formula	system	functional	remark	shortest Cu-Cu bond distance [angstrom]	longest Cu–Cu bond length [angstrom]	distance from surface Cu to the bonded Sn atom of the adsorbate [angstrom]
clean Cu(111)	surface Cu atom (bonded to 9 Cu, and to Sn of the adsorbate; 0.1 Å below the adsorbate-free surface's top heavy atom) beside reacted SnBr4 (split into Br2Sn (on Cu) and 2 × Br (on Cu)), coverage 1.14 per nm²	r2SCAN+rVV10	other products may be lower	2.45	2.53	2.60